DFT results

Calculations on LuZn2Ga2 in I4/mmm with DFT-r2SCAN yield an average volume per atom of 17 Å³ per atom.

With DFT-r2SCAN, we obtain for LiHgBi in F-43m, #216 an E_f of -0.2 eV/atom.

Calculations on YThS2 in R-3m, #166 with DFT-PBEsol yield a magnetization M of 0.0 μB per atom.

With r2SCAN+rVV10, we obtain for KAg2Cl3 in Immm, #71 a magnetization M of 0.0 μB per atom.